CN$_{2}$Ti$_{3}$ (P-3m1) by PET-OMAD-S (machine-learned potential) -> formation energy from the elements -1.66 eV/atom
Mo$_{2}$NbNi$_{3}$Ti$_{6}$ (Cmmm) by DFT-r2SCAN -> formation energy from the elements -0.22 eV/atom
Ti4InN2S (P-6m2) by DFT-r2SCAN -> formation energy from the elements -1.50 eV/atom
N$_{2}$OTi$_{2}$ (I4/mmm) by DFT-r2SCAN -> formation energy from the elements -2.21 eV/atom
CsBrF6 (R-3m) by DFT (LDA) -> formation energy from the elements -1.78 eV/atom
Bi$_{2}$MgO$_{4}$ (C2/m) by DFT (LDA) (remark: doubtful: it includes the strain energy of another functional's geometry) -> formation energy from the elements -1.93 eV/atom
AgInS2 (P-4m2) by DFT-PBEsol -> formation energy from the elements -0.42 eV/atom
ordered In$_{0.25}$Ga$_{0.25}$Al$_{0.5}$P (P-4m2) by vdW-DF3-opt2 -> formation energy from the elements -0.46 eV/atom
ordered PbS$_{0.5}$Se$_{0.5}$ (I4$_{1}$/amd) by PET-MAD-S 1.6 (machine-learned potential) -> formation energy from the elements -0.69 eV/atom
CuMgYZn (F-43m) by PET-MAD-S 1.6 (machine-learned potential) -> formation energy from the elements -0.28 eV/atom
Co$_{3}$MgNiSc (R3m) by PET-OMat-S (machine-learned potential) -> formation energy from the elements -0.26 eV/atom
MoNi$_{5}$ (P-62m) by DFT-r2SCAN -> formation energy from the elements 0.01 eV/atom
Ga$_{4}$V$_{2}$Zn (I4/mmm) by DFT-PBEsol -> formation energy from the elements -0.06 eV/atom
CdPbSe$_{2}$ (R3m) by RPA@r2SCAN -> formation energy from the elements -0.58 eV/atom
In4NAs2Bi (R3m) by PET-OMAD-S (machine-learned potential) -> formation energy from the elements 0.12 eV/atom
CuYZn (C2/m) by DFT (LDA) (remark: doubtful: it includes the strain energy of another functional's geometry) -> formation energy from the elements -0.33 eV/atom
Zr3Cu3SiGe2 (P-62m) by DFT-HSE06 -> formation energy from the elements -0.61 eV/atom
GeKSb (P6$_{3}$mc) by r2SCAN+SOC -> formation energy from the elements -0.34 eV/atom
InNY$_{2}$ (P6$_{3}$/mmc) by DFT-r2SCAN -> formation energy from the elements -1.21 eV/atom
BeHgMgS$_{3}$ (Imm2) by PET-OMAD-S (machine-learned potential) -> formation energy from the elements -0.83 eV/atom
AgCoNi$_{2}$ (R-3m) by r2SCAN-L (remark: doubtful: it includes the strain energy of another functional's geometry) -> formation energy from the elements 0.21 eV/atom
Al$_{5}$Si$_{3}$Sr$_{2}$ (P-4m2) by PET-MAD-S 1.6 (machine-learned potential) -> formation energy from the elements -0.22 eV/atom
K2Ti2F4BrCl3 (I4mm) by DFT (LDA) (remark: doubtful: it includes the strain energy of another functional's geometry) -> formation energy from the elements -2.81 eV/atom
CsPS2 (R-3m) by DFT-PBEsol -> formation energy from the elements -0.42 eV/atom
BaScSn (P4/nmm) by mBEEF -> formation energy from the elements -0.62 eV/atom
TaNbVN3 (Amm2) by DFT (LDA) (remark: doubtful: it includes the strain energy of another functional's geometry) -> formation energy from the elements -1.53 eV/atom
CdAlF6 (R-3) by vdW-DF2 (remark: doubtful: it includes the strain energy of another functional's geometry) -> formation energy from the elements -2.75 eV/atom
BLiO$_{3}$Zn (P-1) by DFT-PBEsol -> formation energy from the elements -2.11 eV/atom
CrMo$_{2}$Pd$_{6}$Zn$_{3}$ (Cmmm) by BLYP (remark: not the ground state; doubtful: it includes the strain energy of another functional's geometry) -> formation energy from the elements -0.18 eV/atom
Ba$_{4}$MgTe$_{5}$ (R-3m) by SCAN (remark: doubtful: it includes the strain energy of another functional's geometry) -> formation energy from the elements -1.76 eV/atom
Al$_{2}$Co$_{9}$Ga (Immm) by DFT-HSE06 (remark: doubtful: the cell isn't fully relaxed) -> formation energy from the elements -0.33 eV/atom
La2ZnAl3 (R-3m) by DFT (LDA) (remark: doubtful: it includes the strain energy of another functional's geometry) -> formation energy from the elements -0.46 eV/atom